Calculated properties

| Crystal | Space group | Case | Functional | Remark | Isotropic part of the ¹¹⁵In hyperfine interaction [MHz] | Axial component of the ¹¹⁵In hyperfine tensor, (A∥ − a_iso)/2 [MHz] |
|---|---|---|---|---|---|---|
| bixbyite indium oxide | Ia-3, No. 206 | N_i center, charge +1, spin 1, about C1 symmetry, nucleus: In with 6 O at 2.09 to 2.36 Å and 1 N at 2.33 Å, 2.33 Å from the atom with the most spin | PBEsol on HSE06 geometries | the isotropic part lacks core polarization | -7.92 | 3.84 |
| InGaZnO4 | P2/m | F on O's site next to interstitial F, Ga and Zn ordered in rows, charge +2, spin 1, on the O site with 2 Ga and 2 Zn at a mean 1.99 Å, about C1 symmetry, nucleus: In with 6 O at 2.15 to 2.24 Å, 3.08 Å from the atom with the most spin | DD-PBE0 on HSE06 geometries | the defect's images may have set the spin's place; the isotropic part lacks core polarization | -7.84 | -0.32 |